SevenNet-0 (machine-learned potential) gives rhombohedral C2SiZr(11-20) in R3m, No. 160 (4.9 Å film) an E_surf of 1.81 J/m^2.
LDA (VWN) gives B2 MnPd(1 1 0) (17.4 Å film) (remark: not the ground state) a total magnetic moment per atom of 2.19 μB per atom.
HSEsol predicts that a (1 1 0) slab of herzenbergite (tin monosulfide) (9.5 Å film) has an ionization potential of 5.60 eV. In experiments on SnS (Pnma), the ionisation energy is 4.71 eV (single crystal, 300 K, XPS).
PBEsol predicts that orthorhombic ordered Hf0.5Zr0.5Si0.5Ge0.5(1 0 0) in Pmn21, No. 31 (5.7 Å film) has a WF of 3.82 eV.
PBE predicts that orthorhombic N3Ti2Zr(0 1 0) in Immm, No. 71 (6.6 Å film) has an E_surf of 1.26 J/m^2.
PBE predicts that wurtzite indium nitride(11-20) (7.2 Å film) has a conduction band minimum below the vacuum level of 4.83 eV. Experimentally, InN (P63mc) has an electron affinity of 5.8 eV (approximate).
rSCAN gives a (001) film of RbBr (about 10 Å thick) a conduction band minimum below the vacuum level of 1.23 eV.
optB88-vdW predicts that a neutral Sn-on-S antisite (next to 2 Nb and 1 Sn) in NbSnS4 in P2/m (24-atom cell) has a density of states within about 0.4 eV of the Fermi energy of 0.238 states/eV per atom.
PBEsol gives trigonal C2K2Pt(11-20) in P-3m1, No. 164 (12.7 Å film) a conduction band minimum below the vacuum level of 2.27 eV.
r2SCAN predicts that a (10-10) slab of trigonal thallium pyrovanadate (Tl4V2O7) in P-3m1, No. 164 (10.5 Å film) has a calculated band gap of 2.94 eV.
rSCAN predicts that a boron substitutional on silicon (site 2 of 2) in orthorhombic ordered Ge0.25Si0.75O2 in Cmmm, No. 65 (1 in 6) (remark: doubtful: it includes the strain energy of another functional's geometry) has a substitution energy of 6.04 eV.
PBE+D3(BJ) gives a freestanding sheet of alpha-zirconium nitride iodide (2 layers) a direction-averaged hole mass mh (harmonic mean) of 0.294 m0.